First-principles data

Calculations on a Si DB (3 N back-bonds) with P on the Si site, Si3N4 on polar Al0.25Ga0.75N, near-interface (5.1 Å into the amorphous Si3N4 from interface 2, the N face, (000-1), of Al0.25Ga0.75N against Si3N4) with TASK (remark: one site in one model; the same calculation in HSE06 missed its lab check) yield a thermodynamic charge-state transition energy (0/-1) from the valence band top of Al0.25Ga0.75N of 3.02 eV and a thermodynamic charge-state transition energy (-1/-2) from the valence band top of Al0.25Ga0.75N of 3.48 eV.
Calculations on N on O's site near the interface of Al2O3 on Al0.25Ga0.75N(0001) (0.7 Å into the amorphous Al2O3 from interface 1, the Ga face, (0001), of Al0.25Ga0.75N against Al2O3, at a site bonded to 2 Al + 1 Ga) with HISS (remark: one site in one model; the glass itself may hold the carrier; the same calculation in HSE06 missed its lab check) yield a thermodynamic charge-state transition energy (+3/+2) from the valence band top of Al0.25Ga0.75N of 0.62 eV.